Calculated properties

PBEsol run on tetragonal Bi3Sr7O2 (I4/mmm, No. 139), Bi_Sr (q = 0) (site 3 of 3), 24-atom host supercell, chemical potentials taken from the elemental phases finished: formation enthalpy = 1.97 eV
PET-OMat-S (machine-learned potential) run on tetragonal Ta3B2 (P4/mbm, No. 127) finished: cell volume per atom = 12.7 A^3/atom
LDA+U run on cubic InCu2Nd (Fm-3m, No. 225) finished: density of states within about 0.2 eV of the Fermi energy = 1.844 states/eV per atom, average Fermi velocity = 1.736 10⁵ m/s, spin polarization P close to the Fermi level = 56.87 %, largest on-site spin moment = 3.389 μB
MGGAC run on SnSSe (P63mc), Ga substituting for Sn, 1 in 8 finished: computed gap between the highest occupied and lowest unoccupied levels = 0.000 eV
HSE06 run on monoclinic TaZr5AsN5 (Cm, No. 8), two dopants in close proximity (remark: doubtful: it includes the strain energy of another functional's geometry) finished: pair interaction energy (negative = attractive) = -1.341 eV
r2SCAN run on Pb2Sn2SeTe3 (C2/m), (010) surface, 4.4 Å film finished: electron affinity = 3.53 eV
PBEsol run on tetragonal Ru3NbTaCa (I4/mmm, No. 139) finished: polycrystalline longitudinal sound velocity = 5.029 km/s, S-wave velocity of the polycrystalline material = 2.780 km/s, Debye temperature derived from elastic moduli = 360.0 K
r2SCAN run on monoclinic Al15Ag2NiTi3 (Cm, No. 8) finished: density of states within about 0.4 eV of the Fermi energy = 0.453 states/eV per atom, excess enthalpy over a mechanical mixture of R3m TiNiAl5 and R3m TiAgAl5 = 12.83 meV per atom
r2SCAN+SOC run on hexagonal Cu3Ti3Ta (P6mm, No. 183) finished: density of states within about 0.4 eV of the Fermi energy = 1.126 states/eV per atom, excess enthalpy over a mechanical mixture of P6/mmm Ta4Cu3 and P6/mmm Ti4Cu3 = 11.72 meV per atom
PBEsol run on L12 Pd3Fe, Na_Pd, 1/24 substitution finished: cell parameter a = 3.834 angstrom, avg. dopant–NN distance (12 neighbors) = 2.742 angstrom, change in average atomic volume = 0.641 %
r2SCAN run on Ni2Si3 (P-4c2) finished: ρ = 5.336 g/cc, avg. NN distance r_NN = 2.277 angstrom, cell parameter a = 5.486 angstrom, lattice parameter c = 8.339 angstrom, average nearest-neighbor distance around Ni (CN = 6) = 2.379 angstrom
r2SCANh run on monoclinic Si4CGe3 (C2, No. 5) finished: computed widest gap in the density of states around E_F = 1.140 eV, computed gap between the highest occupied and lowest unoccupied levels = 1.140 eV
HSE06 run on tetragonal BiMnNa (P4/nmm, No. 129), Sn_Bi, 1/8 substitution (remark: doubtful) finished: net spin magnetic moment per cell = 0.500 μB, largest on-site spin moment = 4.311 μB
HISS+SOC run on hexagonal ordered GaTe0.5S0.5 (P6_3mc, No. 186), 2D form, 1 layer thick finished: computed energy band gap = 1.73 eV
PET-OMat-S (machine-learned potential) run on La8Si5As (I-4), neutral As-on-Si antisite (site 1 of 2), 28-atom cell, from the pure elements finished: formation enthalpy = -1.63 eV
HSE06+D3 run on monoclinic ScOI (C2/m, No. 12), 2D form, 2L finished: electron affinity = 3.24 eV
HSE06 run on monoclinic ordered Tl2S0.5Se0.5 (C2/m, No. 12), (010) facet, slab thickness = 6.5 Å finished: computed energy band gap = 1.16 eV
MGGAC run on monoclinic Mg2SiGeP2As2 (C2, No. 5) finished: hole effective mass (harmonic mean over directions) = 0.374 m_e
r2SCAN run on triclinic Ru10CrV (P1, No. 1) finished: average nearest-neighbor distance around V (CN = 12) = 2.658 angstrom
HSE06 run on Zn2CdHg2Se2Te3 (Cm) finished: ΔH_f = -0.51 eV/atom
HSEsol run on rhombohedral Ta15PbBaO32 (R3, No. 146) finished: density of states within about 0.4 eV of the Fermi energy = 0.111 states/eV per atom
BEEF-vdW run on Sc4RuCu2Ga (R-3m), Si substituting for Ga, 1 in 4 finished: density of states within about 0.4 eV of the Fermi energy = 0.640 states/eV per atom
GAM run on monoclinic ReMoS4 (C2/m, No. 12), 2D form, 2L finished: vacuum work function = 5.74 eV
PBEsol run on tetragonal Mo7V (P4/mmm, No. 123), Fe_Mo (site 2 of 4), 1/28 substitution finished: density of states within about 0.4 eV of the Fermi energy = 0.616 states/eV per atom, spin polarization P close to the Fermi level = 6.99 %, net spin magnetic moment per cell = 2.409 μB, largest on-site spin moment = 2.127 μB
LDA run on AgHS (Ama2), (110) surface, 8.6 Å film finished: ionization potential = 5.52 eV
MS0 run on KNaTlPO4 (I-4) finished: cell volume per atom = 16.0 A^3/atom
r2SCAN run on CaPtZn3 (Cmcm), (110) surface, 5.1 Å film (remark: doubtful) finished: density of states within about 0.2 eV of the Fermi energy = 0.408 states/eV per atom
PET-OMat-S (machine-learned potential) run on tetragonal Ni2Co5Mn3 (P4mm, No. 99) (remark: not the ground state) finished: ΔH_f = 0.01 eV/atom
r2SCAN run on ScNbGe (I4/mmm), neutral Ge-on-Sc antisite, 30-atom cell finished: density of states within about 0.4 eV of the Fermi energy = 0.696 states/eV per atom
r2SCAN run on tetragonal AlAg8 (I4/mmm, No. 139), (100) facet, slab thickness = 8.5 Å finished: surface formation energy = 1.08 J/m^2
HSE06 run on rhombohedral Zn2HgS2Se (R3m, No. 160) finished: cell parameter a = 3.985 angstrom, lattice parameter c = 29.94 angstrom, ρ = 5.739 g/cc, avg. NN distance r_NN = 2.416 angstrom, smallest interatomic separation = 2.352 angstrom
SevenNet-l3i5 (machine-learned potential) run on LaPt2Si2 (Fmmm) finished: bulk modulus B = 132 GPa